First-principles data

Ca₈InAl₂ intermetallic (Immm) | r²SCAN | magnetic moment: 0.0 μB per atom
aluminum telluride Al₇Te₁₀ (R32) | r2SCAN+rVV10 | m_e* (DOS): 2.4 m_0 | N_c at room temperature: 9.1e+19 per cm³ | ΔE to next CB: 0.04 eV | effective mass (holes): 4.0 m_0 | valence-band density-of-states effective mass: 7.4 m_0 | N_V (300 K): 5.1e+20 per cm³
cubic double perovskite IrYSr₂O₆ | r²SCAN | Curie temperature T_C: 215 K | mean-field estimate of the ordering temperature: 302 K | Weiss constant θ: 302 K | bandwidth of spin-wave excitations: 133 meV
VRh₆Ga intermetallic (P4/mmm) | r²SCAN | E_f: -0.4 eV atom⁻¹
Ag₄Zn₃Al intermetallic (P4/mmm) | r²SCAN | C11: 135 GPa | C12: 89.1 GPa | C13: 107 GPa | C33: 102 GPa | C44: 65.7 GPa | C66: 54.6 GPa
CaTeF₆ (Fm3̄m) | r²SCAN | bulk modulus B_0: 57 GPa
calcium zinc nitride Ca₂ZnN (Cmcm) | r²SCAN | bare Drude plasma energy: 3.25 eV | smallest principal Drude plasma energy ħω_p: 0.55 eV | position of the lowest plasmon resonance: 11.07 eV | opaque-surface solar absorptance α_sol: 54 % | fraction of daylight transmitted by a 10-nm-thick film: 41 % | hyperbolic spectral bandwidth Δ(ħω): 0.47 eV
Au₂CsSbSe₄ (I222) | r2SCAN+rVV10 | electron effective mass m*: 0.86 m_0
HfNb5C6 (C2/m) | r²SCAN | Hf 5d partial density of states at the Fermi level per eV per Hf atom: 0.23 | Nb 4d partial density of states at the Fermi level per eV per Nb atom: 0.52 | C 2p partial density of states at the Fermi level per eV per C atom: 0.17
strontium iridium fluoride SrIrF₆ (P1̄) | HSE06 | calculated minimum vertical gap between the valence and conduction bands: 2.23 eV
Mg₂RuZn₃ intermetallic (R3̄m) | r²SCAN | V_zz at the Mg nucleus: 1.90 ×10²¹ V/m² | η of the EFG at Mg: 0.00 | absolute value of eQV_zz/h at the magnesium nucleus: 9.16 MHz | highest ν_NQR(Mg): 2.75 MHz | V_zz at the Ru nucleus: -4.39 ×10²¹ V/m² | η of the EFG at Ru: 0.00
barium gold arsenide BaAuAs₂ (Cmcm) | r2SCAN+rVV10 | V_zz at the Ba nucleus: 2.44 ×10²¹ V/m² | η of the EFG at Ba: 0.25 | absolute value of eQV_zz/h at the barium nucleus: 13.9 MHz | highest ν_NQR(Ba): 7.02 MHz
VAg₃SeS₃ (R3m) | r2SCAN+rVV10 | electron effective mass m*: 5.80 m_0
Cl₃AsF₆ (P2₁/c) | r2SCAN+rVV10 shifted to the HSE06 gap | direct-transition absorption onset at α = 1 × 10⁴ cm⁻¹: 3.98 eV | calculated onset–gap separation (E_onset − E_gap): 0.06 eV | direct-transition absorption onset at α = 10 × 10⁴ cm⁻¹: 4.97 eV | direct-transition absorption coefficient α(589 nm): 0.00 per μm | ideal solar conversion efficiency of a 0.5 micron thick PV cell without phonon-assisted absorption: 0.0 %
silver chromium disulfide (P6₃/mmc) | r²SCAN | m* of holes parallel to the (001) plane: 2.0 m_0 | hole eff. mass (c direction): 1.4 m_0
MgAu₆Zn₆ intermetallic (P6/mmm) | r²SCAN | Zn–Zn nearest-neighbor distance: 2.62 Å | nearest-neighbour Au–Zn distance: 2.67 Å | nearest-neighbour Mg–Au distance: 2.95 Å